Simulation summary

We ran HSE06 on a Co_B center in zinc-blende BN (charge +1, spin 1/2, about Cs symmetry, nucleus: N with 4 B at 1.54 to 1.57 Å, 3.97 Å from the atom with the most spin) and found that its atomic p spin population ρp (PAW sphere) is 0.010 electrons.

When a Si_Zr-Nb_Zr pair in monoclinic ZrO₂ (charge 0, spin 1/2, about C1 symmetry, nucleus: Nb with 7 O at 2.00 to 2.51 Å, part of the defect and with the most spin) is calculated with DD-PBE0 on HSE06 geometries (remark: transition-metal guests' couplings missed their lab check; much of the isotropic part may be the PAW potential's error; the PAW potential put a test molecule's isotropic part far off; the orbital term is left out, and may be large), the isotropic hyperfine parameter a(⁹³Nb) is -241 MHz.

We ran PBEsol on HSE06 geometries on Tc on Al's site in α-Al2O3 (R-3c) (charge 0, spin 1, about C1 symmetry, nucleus: Tc with 6 O at 2.00 to 2.06 Å, part of the defect and with the most spin) (remark: transition-metal guests' couplings missed their lab check; the orbital term is left out, and may be large) and found that its A_iso(⁹⁹Tc) is -237 MHz and its ⁹⁹Tc dipolar hyperfine constant b (A∥ = a + 2b) is 71.7 MHz.

When interfacial Zr in the Ru(0001)/β-Si₃N₄(0001) coincidence-lattice supercell (1.58 nm² of interface per solute atom, surface cell ratio 25:3, relative rotation 30°, residual Si₃N₄ strain 2.6% / 2.6%) is calculated with r²SCAN (remark: this method missed its lab check; an idealized interface, with no sites tried inside the Si3N4; the fracture surfaces are metastable; includes a transfer of charge that parted faces wouldn't have), the effect of solute on work of separation, per solute atom, Rice-Wang (positive = cohesion-enhancing, negative = embrittling), Si₃N₄-side fracture surface carrying the solute is 0.34 eV and the solute-induced change in the work of separation per unit area, with the solute left on the Si₃N₄ fracture surface is 0.03 J/m^2.

When a Zn atom (neighbours O at 1.91, 1.99 and 2.11 Å; H at 1.63 Å; nearest metal Zn at 2.67 Å; 1.63 Å from the defect) at an O vacancy holding one H (charge +1; as H on metal; the missing O was bonded to 1 In and 3 Zn; nearest metals Zn at 1.9 Å, Zn at 1.9 Å, In at 2.4 Å, Zn at 2.8 Å and In at 3.0 Å) in amorphous In-Zn oxide (In:Zn = 1:2) is calculated with HSE06 ΔSCF on r²SCAN geometries (remark: not checked against measurements; a learned potential made the glass; includes a lasting rearrangement of the glass; without the cell's charged background, about 0.2 eV higher per unit of positive charge), the Zn 2p core-level binding energy shift relative to the Zn average in the defect-free film is 0.40 eV.

When Si₂H₆* + Cl* → SiH₃SiH₂* + HCl* on Ru(0001) predosed to 5.9 Cl per nm² (slab area 1.02 × 10⁻¹⁴ cm² per cell) is calculated with r²SCAN+rVV10//rev-vdW-DF2 (remark: the same calculation in rev-vdW-DF2 missed its lab check on clean surfaces' barriers; an adsorbate has partly split; the barrier may be too high, as the path starts above the reactants' lowest state; a lower path, on which other bonds change too, may exist; the barrier may be too low, as DFT didn't follow the whole path), the activation energy of the reverse reaction from the separately adsorbed products is 1.56 eV.

When the reactant complex of the gas-phase abstraction WH2Cp2 + CF3 → WHCp2 + CHF3 (doublet) is calculated with ωB97M-V//ωB97X-D3(BJ) (remark: not checked against measurements; strong spin-orbit coupling is left out), the H_rel (298 K, separated reactants as zero) is -45.4 kJ/mol.

When an O atom (of a hydroxyl; neighbours In at 2.23 Å (which has 6 O), In at 2.26 Å (5 O), In at 2.40 Å (6 O); H at 0.984 Å; 0.98 Å from the defect) at interstitial H (charge +1; as a hydroxyl; nearest metals Ga at 2.5 Å, In at 2.6 Å, In at 2.6 Å, In at 2.8 Å and Zn at 3.2 Å) in a-In–Ga–Zn–O with cation ratio In:Ga:Zn = 2:3:1 is calculated with HSE06 on r²SCAN geometries (remark: such values missed their lab check; a learned potential made the glass; includes a lasting rearrangement of the glass), the ¹⁷O NMR quadrupolar coupling parameter C_Q is -4.95 MHz and the η (EFG) is 0.24.

When randomly placed Pd atoms on Ni sites in Al1 Ni1 (Pm3̄m, no. 221) (concentration 12% on the nickel sublattice, 6.1 per 100 sites overall) is calculated with PBEsol, the RMS atomic displacement from lattice sites is 0.05 Å and the largest principal strain against the perfect crystal at equal volume, in any cell, uncertain by up to 2 points is 0.2 %.

When the gas-phase dissociative ionization e⁻ + Co(acac)(C4H6) → Co(C4H6) + acac⁺ (rearranged) + 2 e⁻ (acac: acetylacetonato, ligand: butadiene) is calculated with r²SCAN-D4//ωB97X-D3(BJ) (remark: not checked against measurements; a ground state's spin is unsure), the thermochemical threshold Eth(0 K) is 12.92 eV.

We ran r²SCAN on Li on Al's site in Al (Fm-3m) and found that its Li site moment, m(Li) is 0 μ_B, its relaxation volume is -0.2 Å3 and its shortest Li-Al interatomic distance is 2.82 Å.

We ran r²SCAN on carbon on the oxygen site with added hydrogen near the interface of a-Al₂O₃ on a-InGaZnO₄ (distance from interface 1 into the amorphous InGaZnO₄: 2.8 Å) (remark: one site in one model; the passivant doesn't stay bonded at the defect; its depth differs with its charge; this method missed its lab check) and found that its O–H interatomic distance, q = +7 is 0.989 Å, its harmonic O-H bond-stretching frequency, q = +7 is 3281 cm-1, its anharmonic O-H stretch wavenumber, charge state +7 is 2955 cm-1, its harmonic ν(O-D) at q = +7 is 2389 cm-1 and its ν_anh(O-D), charge +7 is 2219 cm-1.

When the reaction 1/2 Al(CH3)3(g) + NiCl2(g) → Ni(s) + 1/2 Al(CH3)Cl2(g) + CH3Cl(g) is calculated with rev-vdW-DF2 (remark: this method missed its lab check, putting depositions too far uphill), the ΔE_elec of reaction is -2.35 eV, the thermodynamic driving force as ΔG of reaction at 200 °C, each gas at 1 bar is -2.10 eV, the thermodynamic driving force as ΔG of reaction at 300 °C, each gas at 1 bar is -2.05 eV and the thermodynamic driving force as ΔG of reaction at 400 °C, each gas at 1 bar is -2.00 eV.

When the reaction Ti(CH3)2Cp2* + H* → Ti(CH3)2(Cp)* + CpH* on Si-terminated TiSi(210) (axes b < c < a) is calculated with rev-vdW-DF2 (remark: this method puts whole depositions too far uphill), the ΔE_rxn (species adsorbed separately) is -0.56 eV.

When a near-interface oxygen vacancy in the HfO₂/Ga-terminated GaAs(001) stack (0.1 Å into the GaAs from interface 1, the upper cation-terminated (001) face of GaAs against HfO2, total charge 0, reaction: the O vacancy + H2 → 2 H on its cations) is calculated with r²SCAN (remark: one path at one site in one model; the products have a lower arrangement; not checked against measurements), the energy of the transition state relative to the final state is 1.12 eV and the energy change of the reaction (products minus reactants) is 0.33 eV.

We ran PBEsol on the band of the Ga-O stretch of OH bonded to Ga and In (2 modes per cell) at the reacting site after the step O-GaMe2* + H2O → O-GaMe(OH)* + CH4 (earlier: GaMe3 binds at O-H and loses Me as CH4) on amorphous InGaZnO4 with 6.9 OH per nm² (1.2 nm² cell) (remark: not checked against measurements; one small patch, and a learned potential made the glass; the product may have lower forms) and found that its integrated IR absorption intensity per cell, polarised along the surface normal is 61 km/mol.